Calculated properties

Sr2CaO3 (Fddd)
functional: r²SCAN
electron effective mass m*: 0.54 m₀

monoclinic La2MgRu2 (No. 15)
functional: r²SCAN
lightness in the CIE L*a*b* color space: 77
CIELAB a* (+ red, − green): 1
b* value: -1
CIE 1976 a,b chroma: 1

RbCuUS4 (P-1)
functional: r²SCAN
distance to the convex hull: 45 meV atom⁻¹
atomization energy per atom: 4.38 eV/atom
ρ: 5.02 g/cm3
spin-orbit-corrected formation energy per atom: -1.257 eV/atom

CaY3Pt4 (Pm)
functional: r²SCAN
calculated band gap including spin-orbit coupling: 0.00 eV

rhombohedral HgMnF2 (No. 166)
functional: r2SCAN+U+rVV10
lightness in the CIE L*a*b* color space: 65
CIELAB a* (+ red, − green): 0.00
b* value: 1
CIE 1976 a,b chroma: 1

orthorhombic CaIr2B2 (No. 70)
functional: r²SCAN
volume-normalised absorption cross-section of a small spherical particle in water over 400–700 nm: 12 μm²/μm³
volume-normalised absorption cross-section of a small spherical particle in water over 700–1350 nm: 6.5 μm²/μm³

Cs3Tl3SrBr8 (R-3m)
functional: r2SCAN+rVV10
mean Bader effective charge Q_B of Cs: 0.84 e
mean Bader effective charge Q_B of Tl: 0.69 e
mean Bader effective charge Q_B of Sr: 1.58 e
mean Bader effective charge Q_B of Br: -0.77 e

NiMn2O4 (P1)
functional: r2SCAN+U
distance to the convex hull: 28 meV atom⁻¹
ρ: 5.18 g/cm3

Sr2NbVO6 (I4/m)
functional: r2SCAN+U
shear modulus μ: 92.3 GPa
Young's modulus of elasticity: 234 GPa
Poisson's ratio: 0.27
ρ: 5.54 g/cm3
bulk modulus: 170 GPa
universal anisotropy index (5G_V/G_R + K_V/K_R − 6): 0.22

monoclinic RaLa2Br8 (No. 12)
functional: r2SCAN+rVV10
volume: 31.8 Å^3/atom

orthorhombic V5Rh6Ge (No. 71)
functional: r²SCAN
log-log slope of magnetic moment versus volume: 3.17
bulk modulus: 224 GPa

tetragonal Fe2PdPt4Cu (No. 99)
functional: r²SCAN
mean Bader effective charge Q_B of Fe: 0.82 e
mean Bader effective charge Q_B of Pd: 0.09 e
mean Bader effective charge Q_B of Pt: -0.53 e
mean Bader effective charge Q_B of Cu: 0.39 e

CsUNbO6 (P21/c)
functional: HSE
calculated bandgap: 4.27 eV

orthorhombic Ca2CuAu (No. 38)
functional: r²SCAN
principal component of the electric field gradient at the copper site: -3.51 ×10²¹ V/m²
EFG asymmetry (Cu): 0.84
absolute value of eQV_zz/h at the copper nucleus: 18.7 MHz
highest NQR transition frequency for Cu: 10.4 MHz

orthorhombic AmOS (No. 64)
functional: r2SCAN shifted to the HSE06 gap
real part of the refractive index for E ∥ a at 589 nm: 3.68
refractive index n along [010] at λ = 589 nm: 3.32
index of refraction for c-polarized light (589 nm): 3.67

cubic Mg3ZnPo4 (No. 215)
functional: HSE
calculated bandgap: 1.46 eV